## NaLi2As (Fm-3m)
DFT-PBEsol results
minimum optical phonon frequency ω_min at the Γ point (imaginary modes negative): 156.2 cm-1
one-third of the trace of the high-frequency dielectric tensor: 7.945
polarization-averaged long-wavelength refractive index: 2.819
birefringence Δn (ne − no): 0.000